First-principles data

MgCu$_2$SiSe$_3$S (space group Cm) was studied in r²SCAN, where its κ$_L$,c(300 K) from DFT (r2SCAN) + phonon BTE equals 4.67 W/mK.
SrCa3La2Bi2O12 (space group P1) was studied in PBEsol, on the structure from r²SCANh, of the electrons alone, at long wavelengths, where its n (PBEsol) equals 2.126 and its PBEsol birefringence equals 0.035.